First-principles data

When bismuth replacing copper at the intrinsic stacking fault on the (111) plane in copper in Fm3̄m, no. 225 is calculated with r2SCAN, the bismuth Bader net charge at the nearest site to the fault plane is 0.14 e, the nearest-neighbor distance of Bi on the site nearest the fault plane is 2.642 Å, the Q_Bader(Bi), far from the fault is 0.14 e, the shortest bond length of Bi in the bulk-like region away from the fault is 2.643 Å and the defect relaxation volume away from the fault, in the bulk-like region is 16.3 Å3.

We ran r2SCAN on one excess Bi atom in hydrogenated a-SiCN at 39 at.% H (q = 0, average of the lowest-energy sites of the cells) (remark: the glass is a bond-switching model) and found that its atoms-in-molecules (AIM) charge on Bi is 0.35 e and its M_tot is 1 μB.

When Bi adatom on freestanding O-doped divacancy graphene with 4 O atoms substituted at the vacancy edge (adsorbed state, relaxed) is calculated with r2SCAN+rVV10, the atoms-in-molecules (AIM) charge on Bi is 0.04 e, the m_Hirshfeld(Bi) is 2.85 μB, the M_tot is 3 μB and the minimum Bi–O distance is 3.76 Å.

We ran r2SCAN+rVV10 on one Bi atom on free-standing monolayer 1H-MoS2 with a 21.8° tilt boundary of pentagons and heptagons, with Mo-Mo bonds (where it lands) and found that its atoms-in-molecules (AIM) charge on Bi is 0.91 e, its m_Hirshfeld(Bi) is 0.00 μB, its M_tot is 1 μB and its minimum Bi–Mo distance is 2.86 Å.

We ran r2SCAN on an additional Bi atom in carbon-doped oxide (SiCOH) with one methyl per Si atom (q = 0, average of the lowest-energy sites of the cells) (remark: the glass is a bond-switching model) and found that its atoms-in-molecules (AIM) charge on Bi is 0.27 e and its M_tot is 1.7 μB.

When an isolated Bi atom on suspended single-layer h-BN containing a hexavacancy whose 6 edge atoms are each passivated by one H (adsorbed state, relaxed) is calculated with r2SCAN+rVV10, the atoms-in-molecules (AIM) charge on Bi is 0.05 e, the m_Hirshfeld(Bi) is 2.76 μB, the M_tot is 3 μB, the minimum Bi–H distance is 3.48 Å, the minimum Bi–N distance is 4.12 Å and the minimum Bi–B distance is 4.13 Å.

When a single interstitial Bi atom in a-SiO₂ (q = +3, average of the lowest-energy sites of the cells) is calculated with r2SCAN (remark: a learned potential made the glass), the atoms-in-molecules (AIM) charge on Bi is 2.12 e and the M_tot is 0 μB.

We ran r2SCAN on Bi replacing Pt at the peak of the γ-surface path for a 1/6[112̄] displacement on (111) in platinum in Fm3̄m, no. 225 and found that its bismuth Bader net charge at the nearest site to the fault plane is 1.05 e, its nearest-neighbor distance of Bi on the site nearest the fault plane is 2.83 Å, its Q_Bader(Bi), far from the fault is 1.07 e, its shortest bond length of Bi in the bulk-like region away from the fault is 2.828 Å and its defect relaxation volume away from the fault, in the bulk-like region is 8.3 Å3.